{"compound": "a free-standing (101) film of 8 cation layers cut from polar orthorhombic (Pca21) Hf0.5Zr0.5O2", "system": "polar axis c, Hf and Zr in alternate planes, with 1 HCl taken up on each face per 37 Å² cell", "method": "r2SCAN+rVV10", "remark": "not checked against measurements; it may have no barrier to the lower form; only metastable", "bond length averaged over cation layer 7 counting inward from the face toward which the polarization points [angstrom]": 2.114, "bond length averaged over cation layer 8 counting inward from the face toward which the polarization points [angstrom]": 2.125}